crystal, system, theory, remark, "Y 3d5/2 BE (vs. E_vac of the adsorbate-free surface, one-point calibration to experiment) [eV]"
hydroxylated (111) surface of bixbyite-type Y2O3 with a bridging OH coverage of 3.1 nm⁻², "surface Y atom (bonded to 5 O, and to O of the adsorbate; 1.5 Å below the adsorbate-free surface's top heavy atom) beside reacted EtOH (split into C2H5O (on Y) and H (on O)), 0.52 nm⁻² coverage", r2SCAN ΔSCF on r2SCAN+rVV10 geometries, "its lab check passed, but had no case like this; its calibration, in a metal, may not carry over; other products may be lower; less sure for a transition metal in a compound", 160.09